Calculated properties

[phonons alone in r2SCAN, at 300 K] Zr₄ScN₄ (#87): r2SCAN electron mean free path at 300 K, including any spin-orbit correction = 5.0 nm, phonon contribution to the electrical resistivity at 300 K at the r2SCAN level, with any spin-orbit coupling (SOC) correction included = 34.95 μΩ cm
[r2SCAN+rVV10] NaErTi2O6 (Pmn21): static dielectric constant κ = 76
[HSE] chalcopyrite NaPN₂ (#122): theoretical smallest direct band-gap energy Eg,dir = 6.34 eV
[r²SCAN] Ga₃Mn₅ (#193): site magnetic moment (max.) = 3.67 μB, net magnetization = 1.70 T, modulus of the electron spin polarization P(EF) = 44 %, energy gain of the FM state over the most stable alternative spin configuration = 52 meV per magnetic atom
[HSE] HoScO3 (Pnma): formation energy from the elements = -3.7 eV atom⁻¹
[r2SCAN's bands fitted to HSE06's (with spin-orbit coupling)] ordered ZnSe₀.₂₅S₀.₇₅ (#31): HSE06 band gap of the underlying bands, including spin–orbit coupling = 3.16 eV
[PBEsol, from the optical spectrum] ThAsSe (#129), wavelength: 555, thickness: 200: plasma frequency of the Drude term = 5.08 eV
[GGA-PBEsol] Ta₂KSe₄ (#6): mass density = 6.83 g/cm^3, E_hull (compound itself excluded from the hull) = 96 meV atom⁻¹, D(EF) = 0.51 per eV per atom